First-principles data

Formula  Symmetry  Theory  net magnetization [μB/atom]
monoclinic NbO5V4  C2/m, #12  r2SCAN+U  0.00